initially bare wurtzite ZnO (10-10) (0.7 nm⁻² O → S), reaction O(surface) + 1/2 S2(g) → S(surface) + 1/2 O2(g), simulation cell with a 1.34 nm² cross-section parallel to the surface; rev-vdW-DF2//r²SCAN+rVV10 (remark: not checked against measurements); average ΔE of reaction over the coverage range from zero to the present coverage: 0.51 eV